With r²SCAN+D3(BJ), we obtain for Hf3Ge3S2Se10 in Cm an electronic density of states near the Fermi level (within about 0.4 eV) of 0.132 states/eV per atom.

Calculations on La4Sc4Ge4CN in Cmmm (+2.4% uniaxial strain along [100], other dimensions held) with r2SCAN meta-GGA yield an electronic density of states near the Fermi level (within about 0.4 eV) of 0.501 states/eV per atom, a strain energy of 7.298 meV atom⁻¹ and a stress along the uniaxial loading direction (positive for tension) of 4.312 GPa.

With GFN1-xTB (tight binding), we obtain for Nb2W2S7Se in P3m1 (remark: doubtful: it relaxed to a cell whose proportions differ from the given one's by over 8%) an electronic density of states near the Fermi level (within about 0.4 eV) of 0.558 states/eV per atom.

Calculations on HfTiAsSb in P3m1, No. 156 (P3m1 ordered phase, 38% dissimilar pairs) with optB88-vdW yield an electronic density of states near the Fermi level (within about 0.4 eV) of 0.514 states/eV per atom.